First-principles data

1. TaMo3Se8 in P-6m2, V_Se× (site 3 of 4), vs. pure elements, 36 atoms/cell: PBE+D3(BJ) E_f 3.22 eV
2. KLaTi2O6 in P4/mmm, V_La×, vs. pure elements, 40 atoms/cell: LDA E_f 13.35 eV